Computed values

CaAg6Si2 (space group P4/mmm) / DFT (PBEsol) (remark: doubtful) / transverse speed of sound in a polycrystal: 2.202 km/s / elastic Debye temperature: 281.0 K
Al2OTe2 (space group Imm2) / DFT (PBEsol) / transverse speed of sound in a polycrystal: 1.865 km/s / elastic Debye temperature: 202.4 K
AgRbK2Cl4 (space group P2/m) / DFT (PBEsol) / transverse speed of sound in a polycrystal: 1.600 km/s / elastic Debye temperature: 171.7 K
BaTeH6 (space group C2, no. 5) / DFT (PBEsol) / transverse speed of sound in a polycrystal: 1.539 km/s / elastic Debye temperature: 216.1 K
CrRhPd6 (space group P4/mmm, no. 123) / DFT (PBEsol) (remark: not the ground state; doubtful) / transverse speed of sound in a polycrystal: 2.601 km/s / elastic Debye temperature: 358.1 K
Fe2PdAlC (space group P4/mmm, no. 123) / DFT (LDA) (remark: doubtful) / transverse speed of sound in a polycrystal: 3.165 km/s / elastic Debye temperature: 475.6 K
Cs2NiBr5 (space group P4/mmm) / hybrid DFT (HSE06) / transverse speed of sound in a polycrystal: 1.232 km/s / elastic Debye temperature: 120.6 K
NaRuFeP2 (space group F222, no. 22), ordered F222 structure / PET-OMat-S (machine-learned potential) / transverse speed of sound in a polycrystal: 3.418 km/s / elastic Debye temperature: 458.3 K
Co4Ga3Ge (space group R-3m, no. 166), lattice fixed to that of Co4Ga3Sn / DFT (PBEsol) / transverse speed of sound in a polycrystal: 2.498 km/s / elastic Debye temperature: 360.5 K
Pb2MgSTeSe (space group Cm, no. 8) / DFT (PBEsol) / transverse speed of sound in a polycrystal: 1.802 km/s / elastic Debye temperature: 200.6 K
AlB4N5 (space group I-4) / GFN1-xTB (tight binding) / transverse speed of sound in a polycrystal: 8.021 km/s / elastic Debye temperature: 1387 K
Cs2PbHfSe4 (space group P2/m, no. 10) / DFT (r2SCAN) / transverse speed of sound in a polycrystal: 1.876 km/s / elastic Debye temperature: 194.6 K
HfZrB (space group P21/m), P21/m order with 64% unlike pairs / PET-OMAD-S (machine-learned potential) / transverse speed of sound in a polycrystal: 2.347 km/s / elastic Debye temperature: 308.9 K
AgAuSnO2 (space group C2/c, no. 15) / DFT (PBEsol) / transverse speed of sound in a polycrystal: 1.387 km/s / elastic Debye temperature: 184.0 K
GaTaO4 (space group Cmmm) / DFT (PBEsol) / transverse speed of sound in a polycrystal: 3.565 km/s / elastic Debye temperature: 533.9 K
AlB2-type CrB2 (space group P6/mmm, no. 191) / hybrid DFT (HSE06) / transverse speed of sound in a polycrystal: 6.435 km/s / elastic Debye temperature: 1054 K [expt.: Debye temperature = 570 K (calorimetric, low temperature, acoustic modes only convention, low-temperature heat capacity)]
ordered InP0.25As0.75 (space group Amm2, no. 38) / DFT (r2SCAN) / transverse speed of sound in a polycrystal: 2.381 km/s / elastic Debye temperature: 260.9 K
NaSbTe2 (space group Amm2, no. 38), P1 chemical order, 50% hetero-pairs / PET-OMat-S (machine-learned potential) / transverse speed of sound in a polycrystal: 1.766 km/s / elastic Debye temperature: 182.8 K
Hf2Co2Pt (space group P4/mbm) / DFT (r2SCAN) / transverse speed of sound in a polycrystal: 2.142 km/s / elastic Debye temperature: 287.1 K
Sc3SiSe2 (space group C2/m, no. 12), ordered C2/m structure / MACE-MPA-0 (machine-learned potential) / transverse speed of sound in a polycrystal: 3.485 km/s / elastic Debye temperature: 417.5 K
Hf3NbC2Si2 (space group P-3m1, no. 164), P-3m1 chemical order, 17% hetero-pairs / PET-MAD-S 1.6 (machine-learned potential) / transverse speed of sound in a polycrystal: 2.990 km/s / elastic Debye temperature: 401.2 K
MnAl6Pb2 (space group P-62m) / DFT (PBEsol) / transverse speed of sound in a polycrystal: 1.949 km/s / elastic Debye temperature: 243.4 K
PtZn (space group Pmmn) / DFT (r2SCAN) / transverse speed of sound in a polycrystal: 1.815 km/s / elastic Debye temperature: 249.7 K
Sc4HfTaCo6 (space group I4/mmm) / DFT (r2SCAN) / transverse speed of sound in a polycrystal: 3.087 km/s / elastic Debye temperature: 409.6 K